{"compound": "Ca2TaPt3Ge4", "space_group": "P-4m2", "method": "r2SCAN meta-GGA", "density of states at the Fermi level [per eV per atom]": 0.36}